Computed values

Calculations on TaSiC2 (space group R3m) with GGA-PBEsol yield an electronic DOS in a window of about ±0.4 eV centered on the Fermi energy of 0.342 states/eV per atom.